Simulation summary

[optB86b-vdW] Tl2PbS2 [P-3m1, trigonal]: ΔEf = -0.45 eV/atom